Formula & Space group & System & Method & Remark & Result \\
\hline
Mg1 O1 & - & Sn_{Mg}, charge 0, atom: Mg with 6 O at 1.97 to 2.12 Å, 4.3 Å from the defect & PBEsol ΔSCF on r2SCAN geometries & such values missed their lab check, which had only other elements; the frozen core may make Mg's shifts 10 to 20% too large & core-level Mg 2p binding-energy shift (relative to the perfect crystal) -0.31 eV \\
beta-Si3N4 & P63/m & Mg on Si's site next to a vacancy of N, charge +1, on the N site with 3 Si at 1.73 Å, atom: Mg with 3 N at 1.90 to 1.91 Å, part of the defect & PBEsol ΔSCF on r2SCAN geometries & such values missed their lab check, which had only other elements; the frozen core may make Mg's shifts 10 to 20% too large & core-level Mg 2p binding-energy shift (relative to Mg on Si's site at charge -2) 2.66 eV \\
monoclinic HfO2 & P21/c & Mg on Hf's site next to Sn on Hf's site, charge 0, atom: Mg with 7 O at 2.03 to 2.31 Å, part of the defect & r2SCAN ΔSCF & such values missed their lab check, which had only other elements; the frozen core may make Mg's shifts 10 to 20% too large & core-level Mg 2p binding-energy shift (relative to Mg on Hf's site at charge -2) 0.59 eV; initial-state part of the Mg 2p shift (relative to Mg on Hf's site at charge -2) 0.58 eV; final-state (screening) part of the Mg 2p shift (relative to Mg on Hf's site at charge -2) 0.01 eV \\
InGaZnO4 & P2/m & Ga on Zn's site next to Mg on Zn's site, Ga and Zn ordered in rows, charge +1, atom: Mg with 5 O at 1.96 to 2.20 Å, part of the defect & HSE06 ΔSCF on r2SCAN geometries & such values missed their lab check, which had only other elements; the frozen core may make Mg's shifts 10 to 20% too large & core-level Mg 2p binding-energy shift (relative to Mg on Zn's site at charge 0) 0.37 eV \\
Si & - & Mg_{i}, charge +2, atom: Mg with 10 Si at 2.50 to 2.78 Å, part of the defect & r2SCAN ΔSCF & such values missed their lab check, which had only other elements; one k-point can split like atoms by about 0.3 eV; the frozen core may make Mg's shifts 10 to 20% too large & core-level Mg 2p binding-energy shift (relative to Mg on Si's site at charge -2) 4.08 eV; initial-state part of the Mg 2p shift (relative to Mg on Si's site at charge -2) 3.90 eV; final-state (screening) part of the Mg 2p shift (relative to Mg on Si's site at charge -2) 0.18 eV \\
HfZrO4 & Pc & C on O's site next to Mg on Hf's site, polar orthorhombic phase, Hf and Zr in alternate (001) planes, charge +2, on the O site with 2 Hf at 2.04 to 2.13 Å and 1 Zr at 2.17 Å, atom: Mg with 6 O at 1.91 to 2.28 Å and 1 C at 2.34 Å, part of the defect & PBEsol ΔSCF on r2SCAN geometries & such values missed their lab check, which had only other elements; the frozen core may make Mg's shifts 10 to 20% too large & core-level Mg 2p binding-energy shift (relative to Mg on Hf's site at charge -2) 0.43 eV \\
bixbyite In2O3 & - & F_{O}-Mg_{In} complex, charge 0, on the In site with 6 O at 2.18 Å, atom: Mg with 5 O at 2.06 to 2.14 Å and 1 F at 2.17 Å, part of the defect & HSE06 ΔSCF on r2SCAN geometries & such values missed their lab check, which had only other elements; the frozen core may make Mg's shifts 10 to 20% too large & core-level Mg 2p binding-energy shift (relative to Mg on In's site at charge -1) 0.54 eV \\
β-Ga2O3 & - & Mg_{Ga}-H_{i} complex, charge 0, on the Ga site with 6 O at 1.94 to 2.07 Å, atom: Mg with 6 O at 1.97 to 2.19 Å, part of the defect & r2SCAN ΔSCF & such values missed their lab check, which had only other elements; the frozen core may make Mg's shifts 10 to 20% too large & core-level Mg 2p binding-energy shift (relative to Mg on Ga's site at charge -1) 0.74 eV; initial-state part of the Mg 2p shift (relative to Mg on Ga's site at charge -1) 0.70 eV; final-state (screening) part of the Mg 2p shift (relative to Mg on Ga's site at charge -1) 0.04 eV \\
O1 Zn1 & - & Mg_{Zn}-Sn_{Zn} complex, charge +2, atom: Mg with 4 O at 1.93 to 2.03 Å, part of the defect & HSE06 ΔSCF on r2SCAN geometries & such values missed their lab check, which had only other elements; the frozen core may make Mg's shifts 10 to 20% too large & core-level Mg 2p binding-energy shift (relative to Mg on Zn's site at charge 0) 1.07 eV \\
quartz (SiO2) & P3221, trigonal & As_{Si}-Mg_{Si} complex, charge -1, atom: Mg with 4 O at 1.86 to 1.99 Å, part of the defect & HSE06 ΔSCF on r2SCAN geometries & such values missed their lab check, which had only other elements; the frozen core may make Mg's shifts 10 to 20% too large & core-level Mg 2p binding-energy shift (relative to Mg on Si's site at charge -2) 1.29 eV \\